| formula | symmetry | system | functional | remark | segregation energy (on the site nearest the fault plane, negative if bound) [eV] | segregation energy (on the lowest site near the fault, negative if bound) [eV] |
|---|---|---|---|---|---|---|
| Pt | Fm3̄m | Fe substituting for Pt at the (111) coherent twin boundary | RPBE on r2SCAN geometries | not checked against measurements | 0.013 | -0.020 |